Q: What does DD-r²SCAN give for an oxygen vacancy complexed with a titanium dopant on a hafnium site (V$_{\mathrm{O}}$–Ti$_{\mathrm{Hf}}$) in monoclinic hafnia (No. 14) (O site with Hf coordination number 3 and average bond distance 2.08 Å, supercell moment 1 μB for charge +1, 2 μB for charge 0) (remark: such values missed their lab check)?
A: The Franck–Condon relaxation energy in charge state +1 after a vertical transition from charge state 0 is 1.10 eV, the Huang–Rhys factor in charge state +1, starting from the geometry of charge state 0 is 30, the effective vibrational energy ħΩ of the charge +1 state along the +1/0 configuration coordinate is 30 meV, the Franck–Condon relaxation energy in charge state 0 after a vertical transition from charge state +1 is 1.10 eV, the Huang–Rhys factor in charge state 0, starting from the geometry of charge state +1 is 30 and the effective vibrational energy ħΩ of the charge 0 state along the +1/0 configuration coordinate is 30 meV.